Calculated properties

1.1 µm InP film with a doping density of 1 × 10^15 cm^-3 / band-to-band tunnelling in the simulated diode, from HSE06-matched PBE bands / log₁₀ tunnelling current density at breakdown: -14.4 A/cm²
Cl|Si1Ge2Si1|NC at +0.5% strain with 10.5×10¹² holes per cm² / VASP (PBE, rigid bands) / Stark shift of Eg: -22 meV / gate bias voltage: -1.47 V / capacitance-equivalent thickness (CET): 1.66 nm
LuGa3 [Pm-3m, #221] / r2SCAN meta-GGA / magnetic moment: 0.00 Bohr magnetons per atom
AuAlO2 [R-3m] / r2SCAN meta-GGA / magnetic moment: 0.00 Bohr magnetons per atom
Sr2DyCu3O6 [P4/mmm, #123] / r2SCAN meta-GGA (remark: 4f moments left out) / magnetic moment: 0.00 Bohr magnetons per atom
Hf2Te [C2/m, #12] / r²SCAN+rVV10 / average volume per atom: 23.0 A^3/atom
Zn2ThGe4O12 [R-3] / HSE06 hybrid DFT / calculated minimum direct band gap: 5.33 eV / ρ: 6.81 g cm⁻³
BaSrPdAl [P3m1, #156] / r2SCAN meta-GGA / calculated band gap: 0.00 eV
Ga4As3Sb under +0.3% strain / DFT (PBEsol) / mixing enthalpy ΔH_mix relative to the binaries: 25.4 meV per atom
BaLaRh2Si2 [Pmma, #51] / r²SCAN+rVV10 / average volume per atom: 25.0 A^3/atom
CaMgSn2O6 [R3, #146] / r²SCAN+rVV10 / average volume per atom: 11.9 A^3/atom
LiHCO3 [C2] / r2SCAN meta-GGA / average volume per atom: 10.1 A^3/atom